Calculations on C on Al's site next to Hf on Al's site in α-Al2O3 in R-3c (charge +2, C3 symmetry) with PBEsol at r²SCAN's lattice yield an average C–O bond length over 3 bonds to the defect C of 1.302 Å.
Calculations on an aluminum self-interstitial (Al<sub>i</sub>) in AlHf in Cmcm with DFT (PBEsol) (remark: the same calculation in r2SCAN missed its lab check on diffusion in compounds) yield an a-axis diffusion barrier of 0.19 eV, a sum of defect formation energy and migration barrier along a, stoichiometric crystal at 300 °C of 3.29 eV, an activation energy for migration along [010] of 1.46 eV, a Q<sub>b</sub> (formation plus migration), stoichiometric composition at 300 °C of 4.56 eV, a migration energy E<sub>m</sub> (∥ c) of 1.42 eV and an activation energy for diffusion along c (formation + migration), stoichiometric crystal at 300 °C of 4.51 eV.